{"compound": "dissociation of adsorbed CH3CH(CH3)NC(CH3)O into adsorbed CH3C(CH3)NC(CH3)O and H on Cu(111)", "method": "r2SCAN+rVV10//rev-vdW-DF2", "remark": "not checked against measurements", "reaction energy (each species adsorbed separately) [eV]": 0.76}
{"compound": "CH2NH* → CH2N* + H* on the Si-terminated tetragonal WSi2(112) surface", "method": "optB88-vdW//rev-vdW-DF2", "remark": "not checked against measurements", "reaction energy (each species adsorbed separately) [eV]": -0.33}
{"compound": "otherwise hydrogen-terminated Si(110) surface", "system": "reaction GeH3* → GeH* + H2(g) (elimination from an adsorbed fragment; the group's H leaves with one of its own H atoms) at two bonded surface atoms (Si-GeH3 and Si-H), 1.25 nm² cell", "method": "ωB97M-V//r2SCAN+rVV10", "remark": "not checked against measurements; the surface rearranged as it relaxed", "reaction energy (to the separated products) [eV]": 1.50, "reaction energy (to the adsorbed products, before desorption) [eV]": 1.36, "desorption energy of the gaseous product [eV]": 0.15}
{"compound": "TiN(111), with a full layer of O in the places of the next N, and H on one O in three", "system": "reaction Ru(tmm)(CO)3 → Ru(tmm)(CO)2* + CO (Ru(tmm)(CO)3 = tricarbonyl(trimethylenemethane)ruthenium), 0.93 nm² cell", "method": "rev-vdW-DF2//r2SCAN+rVV10", "remark": "not checked against measurements", "reaction energy (from the separated reactants to the adsorbed products) [eV]": 0.46, "reaction energy (from the separated reactants to the separated products) [eV]": 0.66, "desorption energy of the gaseous product [eV]": 0.20}